DFT results

CdHg3Zn4Te8 (Pmm2), neutral missing zinc atom (site 1 of 3), pure-element reservoirs, 32-atom supercell / DFT-LDA (remark: doubtful: it includes the strain energy of another functional's geometry) / formation energy 1.8 eV
Y5CN4 (R-3m), neutral missing yttrium atom (site 2 of 3), 30-atom simulation cell / HSE03 / density of states within about 0.4 eV of the Fermi level 0.299 states/eV per atom
Y4AsTe3 (Cmmm), neutral missing tellurium atom (site 2 of 2), 32-atom simulation cell / DFT (PBEsol) / density of states within about 0.4 eV of the Fermi level 0.489 states/eV per atom
In6AlP5Sb2 (R3m), S substituting for P (site 2 of 5), 5% S / DFT-LDA (remark: doubtful) / net spin moment of the cell 0.000 μB / largest spin moment on one atom 0.000 μB